Simulation summary

Crystal, Space group, System, Functional, Remark, Result
PdAgZn6, P-6m2, -, r2SCAN meta-GGA, -, L* value 77; a* value 22; colour coordinate b* -4; C*ab 22
RbTlSbF5, Cmcm, -, r2SCAN meta-GGA, -, minimum Sb–F interatomic distance 1.96 Å; minimum Rb–F interatomic distance 2.77 Å; minimum Tl–F interatomic distance 2.87 Å
C26H22Cu3N8O10, P-1, -, r2SCAN+rVV10, -, cell volume per atom 10 A^3/atom
Zr3Se4, P63/m, -, r2SCAN+rVV10, -, mean Bader atomic volume of zirconium 14.6 Å3; mean Bader atomic volume of selenium 30.0 Å3
CrNi2Rh, P4/mmm, -, r2SCAN meta-GGA, -, number of 3d electrons per chromium atom in filled states 5.0; mean energy of the filled chromium 3d states measured from the Fermi level -2.48 eV; number of 3d electrons per nickel atom in filled states 8.8; mean energy of the filled nickel 3d states measured from the Fermi level -2.17 eV; number of 4d electrons per rhodium atom in filled states 8.3; mean energy of the filled rhodium 4d states measured from the Fermi level -3.20 eV
PdGeIrO6, P-31c, -, r2SCAN meta-GGA, -, calculated bandgap 0.0 eV
CaSc2Ga6, P6/mmm, -, r2SCAN meta-GGA, -, mean Bader atomic volume of calcium 13.1 Å3; mean Bader atomic volume of scandium 12.6 Å3; mean Bader atomic volume of gallium 21.7 Å3
Y3ZnN, Pm-3m, -, r2SCAN meta-GGA, -, shear modulus 66.1 GPa; Young modulus 158 GPa; Poisson ratio 0.20; theoretical density 5.31 g/cc; bulk modulus 87.0 GPa; A^U 0.02
LiBaPuS3, P21/m, -, r2SCAN+rVV10, -, magnetic moment per atom 0.8 Bohr magnetons per atom
Y6PtIn2, P-62m, -, r2SCAN meta-GGA, "metallic, and in good metals electrons carry most of the heat", B/G ratio 2.16; longitudinal wave speed cL 3.93 km/s; S-wave velocity VS 2.10 km/s; average sound speed v_avg 2.35 km/s; Debye temperature 230 K; κ_min 0.49 W/(m K)
YPdPt4Al2, I4/mmm, -, r2SCAN meta-GGA, -, cell volume per atom 16 A^3/atom
NbSeF9, R3, -, r2SCAN+rVV10, -, mean Bader atomic volume of niobium 8.5 Å3; mean Bader atomic volume of selenium 11.1 Å3; mean Bader atomic volume of fluorine 15.0 Å3
BiGaO2S, P4mm, -, r2SCAN meta-GGA, -, pressure derivative of the band gap -3.2 meV/GPa; calculated hydrostatic deformation potential of the gap (dE_g/dlnV) 0.34 eV; calculated aV (lowest direct gap) -7.24 eV; bulk modulus 105 GPa
Cs3KCd2Sn2, Pm, 119Sn Mössbauer spectroscopy, r2SCAN meta-GGA, -, average isomer shift relative to CaSnO3 or SnO2 2.08 mm/s
LiBeBO3, P-1, -, r2SCAN meta-GGA, -, pressure derivative of the band gap 85.7 meV/GPa; calculated hydrostatic deformation potential of the gap (dE_g/dlnV) -7.44 eV; calculated aV (lowest direct gap) -6.64 eV; bulk modulus 86.8 GPa
ZrPd, Cmcm, -, r2SCAN meta-GGA, -, g(EF) 0.51 per eV per atom
Cu2ZrSe2S, C2/m, -, r2SCAN meta-GGA, -, elastic constant C44 17.5 GPa; elastic constant C55 28.1 GPa; elastic constant C66 19.5 GPa; elastic constant C15 16.0 GPa; elastic constant C25 9.9 GPa; elastic constant C35 11.2 GPa
Ag3Sn4Se8, C2/m, -, r2SCAN+rVV10, -, N_4d(EF) of Ag in states/(eV·Ag atom) 0.21; N_5s(EF) of Sn in states/(eV·Sn atom) 0.18; N_5p(EF) of Sn in states/(eV·Sn atom) 0.11; N_4p(EF) of Se in states/(eV·Se atom) 0.37
FeNi2Pt, P4/mmm, -, HSE06 hybrid DFT, -, calculated bandgap 0.0 eV
Sc3PdSi3, C2/m, -, r2SCAN meta-GGA, -, mean Bader atomic volume of scandium 11.6 Å3; mean Bader atomic volume of palladium 20.7 Å3; mean Bader atomic volume of silicon 22.4 Å3
Heusler ErPd2Sn, -, -, r2SCAN meta-GGA, -, B0 124 GPa
Eu2Zn(BO3)2, C2/m, -, r2SCAN meta-GGA, -, effective mass of electrons along the crystallographic b axis 0.48 m_e; conduction-band effective mass at 7° from the normal to the (001) plane 0.50 m_e; electron effective mass in a direction tilted 7 degrees from the a axis 0.71 m_e
Ba6Sb2PSe, P21/c, -, r2SCAN+rVV10, -, cell volume per atom 42 A^3/atom
LaGdO2, R-3m, -, r2SCAN meta-GGA, -, R(450 nm) 39 %; R(550 nm) 69 %; R(633 nm) 71 %; R(650 nm) 71 %